Computed values

PBE0-D3(BJ)//ωB97X-D3(BJ) gives the gas-phase dissociative ionization e⁻ + SnMe(OH)3 → Sn(OH)3⁺ + CH3 + 2 e⁻ (remark: not checked against measurements) a 0 K thermochemical threshold energy of 10.89 eV.

CCSD(T)//ωB97X-D3(BJ) predicts that the gas-phase DEA channel Pb(OH)3 + e⁻ → Pb(OH)2⁻ + OH (remark: not checked against measurements) has a 0 K thermochemical threshold energy of 0.12 eV.

B2GP-PLYP-D3(BJ)//ωB97X-D3(BJ) predicts that the gas-phase DEA channel ZrCl(NH2)2 + e⁻ → ZrCl(NH2)⁻ + NH2 (remark: not checked against measurements) has a 0 K thermochemical threshold energy of 3.62 eV.

PBE0-D3(BJ)//ωB97X-D3(BJ) gives the gas-phase dissociative electron attachment e⁻ + MoO2(acac) → MoO(acac) + O⁻ (acac: acetylacetonato) (remark: not checked against measurements; a ground state's spin is unsure) a 0 K thermochemical threshold energy of 4.97 eV.

B2GP-PLYP-D3(BJ)//ωB97X-D3(BJ) gives the gas-phase dissociative electron attachment e⁻ + SiI(NMe2) → SiI⁻ + NMe2 (remark: not checked against measurements) a 0 K thermochemical threshold energy of 2.49 eV.

PBE0-D3(BJ)//ωB97X-D3(BJ) gives the gas-phase dissociative electron attachment e⁻ + HOCl → OH + Cl⁻ (remark: not checked against measurements) a 0 K thermochemical threshold energy of -1.21 eV.

PBE0-D3(BJ)//ωB97X-D3(BJ) predicts that the gas-phase dissociative ionization e⁻ + Hf(NMe2)3(OH) → Hf(NMe2)3⁺ + OH + 2 e⁻ (remark: not checked against measurements) has a 0 K thermochemical threshold energy of 10.84 eV.

PBE0-D3(BJ)//ωB97X-D3(BJ) predicts that the gas-phase dissociative electron attachment e⁻ + HfEt(NMe2) → HfEt⁻ + NMe2 (remark: not checked against measurements; the spin-orbit correction may lower a closed shell slightly too much) has a 0 K thermochemical threshold energy of 3.71 eV.

ωB97M-V//ωB97X-D3(BJ) gives the gas-phase DEA reaction ZrF2(OH) + e⁻ → ZrF(OH) + F⁻ (remark: not checked against measurements; a ground state's spin is unsure) a 0 K thermochemical threshold energy of 3.64 eV.

CCSD(T)//ωB97X-D3(BJ) predicts that the gas-phase dissociative ionization e⁻ + MoCl(NCMe) → Mo(NCMe)⁺ (rearranged) + Cl + 2 e⁻ (NCMe: acetonitrile) (remark: not checked against measurements; a ground state's spin is unsure) has a 0 K thermochemical threshold energy of 10.12 eV.

r2SCAN-D4//ωB97X-D3(BJ) gives the gas-phase dissociative ionization e⁻ + Nb(NEt2)2 → Nb(NEt2) + NEt2⁺ (rearranged) + 2 e⁻ (remark: not checked against measurements) a 0 K thermochemical threshold energy of 8.72 eV.

ωB97M-V//ωB97X-D3(BJ) predicts that the gas-phase dissociative ionization e⁻ + Mo(CO)5(PMe3) → Mo(CO)5⁺ + PMe3 + 2 e⁻ (remark: not checked against measurements; far from the other functionals) has a 0 K thermochemical threshold energy of 9.79 eV.

PBE0-D3(BJ)//ωB97X-D3(BJ) predicts that the gas-phase dissociative ionization e⁻ + Ir(CO)(CNMe) → Ir(CO) + CNMe⁺ + 2 e⁻ (CNMe: methyl isocyanide) (remark: not checked against measurements) has a 0 K thermochemical threshold energy of 13.65 eV.

CCSD(T)//ωB97X-D3(BJ) predicts that the gas-phase dissociative ionization e⁻ + GaMeF → GaMe⁺ + F + 2 e⁻ (remark: not checked against measurements) has a 0 K thermochemical threshold energy of 11.89 eV.

PBE0-D3(BJ)//ωB97X-D3(BJ) gives the gas-phase dissociative ionization e⁻ + Hhfac → CF3C(OH)CHCO + CF3⁺ + 2 e⁻ (parent molecule: hexafluoroacetylacetone (enol)) a 0 K thermochemical threshold energy of 12.71 eV.

B2GP-PLYP-D3(BJ)//ωB97X-D3(BJ) predicts that the process Sn(OAc)2(g) + e⁻ → Sn(OAc)(g) + OAc⁺(g, rearranged) + 2e⁻ (remark: not checked against measurements) has a 0 K thermochemical threshold energy of 11.80 eV.